At the r2SCAN+rVV10//rev-vdW-DF2 level, the decomposition of chemisorbed or physisorbed HfH(NH2)F to surface-bound Hf(NH2)F and H on Hf/N-terminated HfN(100) (remark: this method puts whole depositions too far uphill) shows an energy of reaction with all species adsorbed separately of 0.26 eV.